Simulation summary

The reaction O-Si(NCO)3* + H2O → O-Si(NCO)2(OH)* + HNCO (co-reactant's ligand exchange; following O-H* + Si(NCO)4 → O-Si(NCO)3* + HNCO; the grafted Si is bonded to one O of the surface) on α-cristobalite SiO2(101) with 4.9 single silanols per nm² (1.63 nm² cell) was studied in r2SCAN+rVV10 (remark: not checked against measurements), where its adsorption energy before reaction (negative if bound) equals -0.76 eV, its reaction energy (from the separated reactants to the separated products) equals -0.29 eV, its reaction energy (from the separated reactants to the separated products, at the best site found) equals -0.42 eV, its reaction energy (from the separated reactants to the adsorbed products, before desorption) equals -0.80 eV and its desorption energy of the gaseous product equals 0.51 eV.